{"formula": "ZrAs2O7", "sg": "P21", "case": "He interstitial defect", "xc": "DFT-r2SCAN", "V(host + one He atom) − V(host) [Å3]": 1.3}
{"formula": "Y4Zr5W2C8", "sg": "C2/m", "case": "interstitial He", "xc": "DFT-r2SCAN", "V(host + one He atom) − V(host) [Å3]": 2.5}